## Mo1 Re1 S4 (Cm, No. 8), atomically thin sheet, 2 layers
vdW-DF-cx results
work function: 4.59 eV

## (010) FeB-type LaSi surface, 7.9 Å film
r2SCAN results
work function: 2.82 eV

## Ag1 Sc1, film, in (110) orientation,, about 10 Å thick
PBEsol results
work function: 3.65 eV

## PbSnSeS2, sheet
SCAN results
remark: doubtful
work function: 6.62 eV

## (110) Au1 Mn1 Zn2 surface (P4/mmm, No. 123), 7.8 Å film
PBEsol results
work function: 4.66 eV

## (111) L12-ordered Fe$_{3}$Pt surface, 4.2 Å film
PBEsol results
work function: 4.91 eV

## (001) ordered Hf$_{0.2}$Zr$_{0.8}$N surface (I4/m, No. 87), 9.1 Å film
PBEsol results
work function: 2.21 eV

## ZnSnBi2 (R3m), (11-20) surface, 6.9 Å film
r2SCAN results
work function: 4.60 eV

## NbSi3C4 (R3m), (11-20) surface, 4.7 Å film
PBEsol results
work function: 4.69 eV

## ZnGePAs (R3m), (11-20) surface, 5.9 Å film
PBEsol results
work function: 5.25 eV

## SnPb2Ge3 (I-4m2), (100) surface, 9.0 Å film
PBE results
work function: 4.30 eV

## Au3Cu (Pm-3m), (111) surface, 9.2 Å film
PBEsol results
remark: doubtful: the k-mesh, or the interpolation on it, may be too coarse
work function: 5.12 eV

## (100) Si1 Ti1 surface (Cmmm, No. 65), 9.0 Å film
PBEsol results
work function: 3.93 eV

## Co1 Fe1, film, in (010) orientation,, about 10 Å thick ({110} on the underlying cubic axes), with Mn for the outermost Fe
PBEsol results
work function: 4.49 eV

## (001) Ge1 Si5 W3 surface (C2, No. 5), 13.3 Å film
LDA results
work function: 4.59 eV

## (001) Mo2 Ta1 surface (Cmcm, No. 63), 9.0 Å film
WC results
work function: 4.29 eV

## Nb2SC (Imm2), (010) surface, 7.9 Å film
PBE results
work function: 4.41 eV

## Nb1 S2, neutral missing Nb atom (V$_{Nb}$) in a sheet, 36-atom cell
PBE results
work function: 5.56 eV

## (001) Cu2 Mn1 Sn1 surface (Cmcm, No. 63), 6.5 Å film
PBEsol results
work function: 4.46 eV

## S8 Sn2 Ta1 V1, atomically thin sheet
PBEsol results
work function: 5.82 eV

## ZrTi5N6 (C2/m), (010) surface, 4.6 Å film
r2SCAN+rVV10 results
work function: 3.35 eV

## Al2 Ti1, film, in (001) orientation,, about 12 Å thick, with Pt for the outermost Al
WC results
work function: 3.98 eV

## (110) Co1 Ga2 Ru1 surface (P4/mmm, No. 123), 6.2 Å film
PBEsol results
work function: 4.93 eV

## Se4 Sn1 Ta1 (P2/m, No. 10), atomically thin sheet, 2 layers
LDA results
work function: 5.48 eV